Task: estimate the r2SCAN+rVV10 result for ReAlCl8 (Cmcm, no. 63).
Answer: mean Bader charge (Al) 2.45 e, mean Bader charge (Re) 1.94 e and mean Bader charge (Cl) -0.55 e

Task: estimate the r2SCAN+rVV10 result for GaGeBr5 (Cc).
Answer: mean Bader charge (Ga) 1.40 e, mean Bader charge (Ge) 1.01 e and mean Bader charge (Br) -0.48 e

Q: What does DFT (r2SCAN) give for MgScSe2 (P-3m1)?
A: The mean Bader charge (Mg) is 1.69 e, the mean Bader charge (Sc) is 1.58 e and the mean Bader charge (Se) is -1.63 e.

Task: estimate the DFT (r2SCAN) result for W3Nb2 (I4/mmm, no. 139).
Answer: mean Bader charge (Nb) 0.71 e and mean Bader charge (W) -0.48 e